## cubic yttrium(III) oxide, pair made of a hafnium dopant on an yttrium site and a silicon dopant on an yttrium site (Hf(Y)–Si(Y)), charge -1, C1 symmetry
r²SCAN results
mean Si–O distance (defect Si to 2 O neighbours): 1.714 Å
net spin magnetic moment: 1 Bohr magnetons